r2SCAN+rVV10 predicts that benzotriazole adsorbed on bare Si(100), with buckled dimers (p(2×2)) (molecular adsorption, coverage 0.85 nm⁻²) has a vacuum level shift upon adsorption of -1.57 eV.